Calculated properties

* Ni2SnTe2 (P63/mmc), 2D form, 3-layer slab: TM mean density of states in a window of roughly ±0.2 eV centred on EF 0.610 states/eV per atom
* Cr2GaC MAX phase (P63/mmc), Sb atom occupying a Ga lattice site, 1/8 substitution: PBEsol+DMFT largest persistent d-electron local moment in the paramagnet 0.467 μB, maximum short-time (τ = 0) d-shell moment 1.981 μB
* MnFeZnAl (Pmmm): DFT (r2SCAN) volumetric mass density 6.421 g/cc, mean distance to the closest neighbouring atom 2.626 angstrom, average distance between Fe and its 12 nearest neighbours 2.649 angstrom, average distance between Mn and its 12 nearest neighbours 2.649 angstrom
* Na2NbVS4 (P-6m2): PBEsol+DMFT largest persistent d-electron local moment in the paramagnet 0.194 μB, maximum short-time (τ = 0) d-shell moment 1.875 μB
* Pb3SSe2 (P21/m), (010) surface, 8.5 Å film: DFT-PBEsol surface formation energy 0.4 J m-2
* FePt2Ni (P4/mmm), Ge substituting for Ni, 1 in 8: DFT-PBEsol energy of substitution -0.2 eV
* In2TeMoO8(100) surface (Cmmm), 10.1-Å-thick slab: HISS calculated bandgap energy 0.0 eV
* CsCl-type CoSi, Nb atom occupying a Co lattice site, doped with 6.25% niobium: DFT (r2SCAN) (remark: doubtful) M_tot per cell 11.89 μB, largest local magnetic moment (spin contribution) 0.960 μB
* RbInPo(001) surface (Cmcm), 8.3-Å-thick slab: HSEsol (remark: doubtful: this k-mesh is coarse for a metal) valence band maximum below the vacuum level 3.8 eV
* Mo2SSe2Te (P3m1), neutral Mo-site vacancy (next to 3 S and 3 Se), 24-atom supercell, elemental reference states: rMS-RPBEl (remark: doubtful: it includes the strain energy of another functional's geometry) formation enthalpy 5.7 eV
* ZrTiAg8 (C2/m): EAM (force field) V/N 18 A^3/atom
* Nb6Mo5Mn (Immm): vdW-DF3-opt1 mean density of states in a window of roughly ±0.4 eV centred on EF 0.691 states/eV per atom